Computed values

compound, space group, system, functional, remark, result
lanthanum palladium germanide (LaPdGe), I41md, -, DFT-PBEsol, -, atomic volume 22.4 Å^3/atom
niobium boride (Nb3B2), P4/mbm, -, SOGGA, -, ΔE_f -0.74 eV per atom
CaTiNiAs2, I-4m2, -, optB86b-vdW, -, computed E_gap 0.00 eV
Hg3Zn3Se3STe2, Cm, -, Stillinger-Weber (force field), -, atomic volume 26.7 Å^3/atom
lead mercury telluride (PbHg3Te4), P-43m, -, DFT-HSE06, -, CBM effective mass 0.20 m₀
intermetallic MgLaAg2, R-3m, -, MACE-MPA-0 (machine-learned potential), -, ΔE_f -0.30 eV per atom
LaH2I, P-3m1, -, r²SCAN+D3(BJ), doubtful: two programs disagree under rVV10, hole eff. mass (directional harmonic avg.) 1.478 m₀
ordered Ge0.5Si0.5NbSb, P-4m2, -, r²SCAN-L, -, density of states within about 0.4 eV of the Fermi energy 0.244 states/eV per atom
ordered In0.4Al0.6As0.4Sb0.6, R3m, -, SG4, -, ΔE_f -0.07 eV per atom
orthorhombic CuSrO2, -, sheared by +3.6% between the [010] and [001] axes, SG4, -, density of states within about 0.2 eV of the Fermi energy 0.172 states/eV per atom; energy difference ΔE with respect to the unstrained lattice 4.144 meV per atom; tangential stress 2.604 GPa
Hf3SnSe5Te3, P3m1, -, rVV10, -, min. optical phonon freq. at Γ (imag. as negative) 11.97 cm-1
ZrNbRe2, P4/mmm, +3.38% shear strain between [100] and [001], optB88-vdW, -, computed E_gap 0.00 eV